Computed values

monoclinic HfO₂, O-site P, O_3c site, defect charge +5, P relaxed to an interstitial-like position next to the vacated site, n_def = 1×10²⁰ cm⁻³, without scattering by free carriers, averaged over x, y and z by HSE06 (partly with r2SCAN force constants) + T-matrix and Boltzmann transport (remark: the same calculation in r2SCAN missed its lab check on dopants that give free carriers; the defect's scattering is probably a little low; the host's anharmonic force constants fit less well than usual) → decrease in the lattice contribution to the thermal conductivity at room temperature 32 %, additional thermal resistivity at room temperature 37 m K/kW
diamond cubic Si (Fd-3m), Au on Si's site, charge -1, no free-carrier scattering, 1e20 defects/cm³ by r2SCAN + T-matrix and Boltzmann transport (remark: this method missed its lab check on dopants that give free carriers; rough, as its electronic state depends on the k-points; sensitive to a small gap between the defect's levels) → decrease in the lattice contribution to the thermal conductivity at room temperature 74 %, additional thermal resistivity at room temperature 17 m K/kW
wurtzite AlN (P63mc), As on N's site, neutral, 1e20 defects/cm³, averaged over directions by r2SCAN + T-matrix and Boltzmann transport (remark: this method missed its lab check) → decrease in the lattice contribution to the thermal conductivity at room temperature 61 %, additional thermal resistivity at room temperature 4.5 m K/kW
zinc-blende InP (F-43m), Au on In's site, charge -2, no free-carrier scattering, 1e20 defects/cm³ by HSE06 (partly with r2SCAN force constants) + T-matrix and Boltzmann transport (remark: the same calculation in r2SCAN missed its lab check on dopants that give free carriers; the defect's scattering is probably a little low) → decrease in the lattice contribution to the thermal conductivity at room temperature 66 %, additional thermal resistivity at room temperature 27 m K/kW
diamond (C), B in an interstitial position, charge-neutral paramagnetic centers with 1 unpaired electron, N_def = 1×10^20 cm^-3 by HSE06 (partly with r2SCAN force constants) + T-matrix and Boltzmann transport (remark: the same calculation in r2SCAN missed its lab check; leaves out scattering by the defect's spin or reorientation; from a small supercell, whose images affect the defect strongly) → decrease in the lattice contribution to the thermal conductivity at room temperature 73 %, additional thermal resistivity at room temperature 1.0 m K/kW
4H-SiC, C-site O, 4H phase, 1×10²⁰ cm⁻³ defects on C h sites, charge state +1, 1 unpaired spin each, without free-carrier scattering, orientationally averaged by r2SCAN + T-matrix and Boltzmann transport (remark: this method missed its lab check on dopants that give free carriers; the defect's scattering is probably a little low; leaves out scattering by the defect's spin or reorientation) → decrease in the lattice contribution to the thermal conductivity at room temperature 51 %, additional thermal resistivity at room temperature 2.4 m K/kW
zincblende GaP, vacancy on P's site, q = +3, n_def = 1 × 10²⁰ cm⁻³, no scattering by free carriers by HSE06 (partly with r2SCAN force constants) + T-matrix and Boltzmann transport (remark: the same calculation in r2SCAN missed its lab check on dopants that give free carriers; the defect's scattering is probably a little low; a lower structure may have been missed; this charge state may not be the stable one) → decrease in the lattice contribution to the thermal conductivity at room temperature 75 %, additional thermal resistivity at room temperature 26 m K/kW
cubic BAs (F-43m), O on As's site, charge -1, 2 unpaired electrons, O relaxed off the site, no free-carrier scattering, 1e20 defects/cm³ by PBEsol (partly with r2SCAN force constants) + T-matrix and Boltzmann transport (remark: the same calculation in r2SCAN missed its lab check on dopants that give free carriers; leaves out scattering by the defect's spin or reorientation; from a small supercell, whose images affect the defect strongly) → decrease in the lattice contribution to the thermal conductivity at room temperature 91 %, additional thermal resistivity at room temperature 8.1 m K/kW
zincblende BP (F4̄3m, cubic), B-site Y, charge state 0, optimized geometry with off-center Y, 1E20 defects/cc by PBEsol (partly with r2SCAN force constants) + T-matrix and Boltzmann transport (remark: the same calculation in r2SCAN missed its lab check; may not be converged in the phonon mesh; from a small supercell, whose images affect the defect strongly) → decrease in the lattice contribution to the thermal conductivity at room temperature 78 %, additional thermal resistivity at room temperature 7.3 m K/kW
beta-Ga₂O₃, Ga-site Y, neutral defects on octahedrally coordinated Ga sites at 1×10²⁰ cm⁻³, orientation-averaged by PBEsol (partly with r2SCAN force constants) + T-matrix and Boltzmann transport (remark: the same calculation in r2SCAN missed its lab check; probably a little high, from the phonon mesh) → decrease in the lattice contribution to the thermal conductivity at room temperature 19 %, additional thermal resistivity at room temperature 13 m K/kW
MgO (Fm-3m), interstitial Al, charge +3, no free-carrier scattering, 1e20 defects/cm³ by r2SCAN + T-matrix and Boltzmann transport (remark: this method missed its lab check on dopants that give free carriers; the defect's scattering is probably a little low) → decrease in the lattice contribution to the thermal conductivity at room temperature 41 %, additional thermal resistivity at room temperature 13 m K/kW
cubic BN (F4̄3m, cubic), B-site Sb, q = +2, n_def = 1 × 10²⁰ cm⁻³, no scattering by free carriers by r2SCAN + T-matrix and Boltzmann transport (remark: this method missed its lab check on dopants that give free carriers; the defect's scattering is probably a little low) → decrease in the lattice contribution to the thermal conductivity at room temperature 64 %, additional thermal resistivity at room temperature 2.1 m K/kW